Simulation summary

## WF6 adsorbed on hydroxylated bixbyite In2O3(111), with 3.4 bridging OH per nm², coverage 0.56 per nm², reacted: split into WF5 (on O) and F (on In), 1 W-F bond opened
r2SCAN+rVV10 results
remark: not checked against measurements; other products may be lower
energy change on reactive adsorption of the gas-phase molecule (negative if exothermic): -2.57 eV

## the aqueous cleavage of the Si-Cl bond of Si(OSiH3)2(OH)-Cl (a cluster model of SiO2 with leftover Cl) by HF2⁻, 3 further explicit waters, etchant at 1 mol/L, direct path with no adduct
ωB97M-V/SMD//B3LYP-D4 results
remark: this method missed its lab check
ΔG‡ component at 25 °C from the electronic energy in vacuum: -84.0 kJ/mol
ΔΔG‡_solv (continuum model, 25 °C): 53.7 kJ/mol
vibrational zero-point term in the activation Gibbs energy at T = 25 °C: 10.1 kJ/mol
finite-temperature enthalpy correction to the Gibbs free energy barrier (without ZPVE) at 25 °C: -0.2 kJ/mol
entropy correction (-TΔS) to the Gibbs activation energy at 25 °C: 56.3 kJ/mol

## HfCp(NMe2)3 adsorbed on AlN(0001), with NH2 on three in four of the top Al atoms and NH3 on the rest, associative (non-dissociative) adsorption at 1.00 nm⁻²
ωB97M-V//r2SCAN+rVV10 results
remark: not checked against measurements; the slab has an unscreened polarization field
electronic adsorption energy ΔE_ads, exothermic negative: -0.91 eV

## gaseous SiMe2, name: dimethylsilicon
ωB97M-V without VV10//ωB97X-D3(BJ) results
remark: not checked against measurements
isotropic static electronic polarizability: 9.21 Å3

## low-cristobalite SiO2(101) (single-silanol coverage: 4.9 nm⁻²), band of the O-H stretch of weakly hydrogen-bonded OH bonded to Si (one mode per cell) at the reacting site before the step O-H* + SiH2I2 → O-SiH2I* + HI, cell area 1.6 nm²
PBEsol results
remark: not checked against measurements; rough, from few k-points
total in-plane IR intensity per cell (both components added): 540 km/mol

## 3C-SiC, point defect Cd(Si), dopant-favourable growth limit, (Δμ_Cd, Δμ_Si) = (0, -0.59) eV with respect to the elements
r2SCAN with HSE06 band edges results
remark: not converged with the cell's size; not checked against measurements
charge-state 0 formation energy (EF at the VB maximum): 5.61 eV
charge-state -1 formation energy (EF at the VB maximum): 6.87 eV
charge-state -2 formation energy (EF at the VB maximum): 8.57 eV
ΔHf (EF = E_VBM + Eg/2): 5.61 eV

## hexagonal Ru (P63/mmc, No. 194), free-standing 1.88 nm thick (10-10) film, 16 atomic layers thick, both Ru surface layers 0.78 Å above the subsurface layer as cut, current in the [1-210] direction at 300 K
RPBE on rescaled r2SCAN geometries results
remark: not checked against measurements; functionals differ widely on its moments
Sharvin conductance per width GSh/W at a Fermi-level offset of -0.2 eV: 31.2 G₀/nm
Sharvin conductance per width GSh/W at a Fermi-level offset of -0.1 eV: 31.3 G₀/nm
Sharvin conductance per width GSh/W at a Fermi-level offset of +0.1 eV: 30.3 G₀/nm
Sharvin conductance per width GSh/W at a Fermi-level offset of +0.2 eV: 30.8 G₀/nm

## InGaZnO4 (amorphous, low density, 5.24 g/cm³), O atom (bonded to 2 In and 1 Ga; 3.71 Å from the defect) at an O vacancy holding one H (charge +1; as H on metal; the missing O was bonded to 2 In and 2 Zn; nearest metals In at 2.2 Å, Zn at 2.3 Å, Zn at 3.2 Å, In at 3.3 Å and Ga at 3.5 Å)
r2SCAN results
remark: such values missed their lab check; a learned potential made the glass; includes a lasting rearrangement of the glass
¹⁷O quadrupole coupling constant (C_Q): 5.14 MHz
asymmetry ηQ of the quadrupole coupling tensor: 0.75